First-principles data

DFT-PBE gives monoclinic Rh₃LiNa₂O₆ [C2/m] a static dielectric constant of 25.2.
DFT-PBEsol predicts that a (100)-oriented orthorhombic Nb₃TaN₄ surface [Imm2] (4.4-Å-thick slab) has a surface energy per unit area of 2.84 J/m².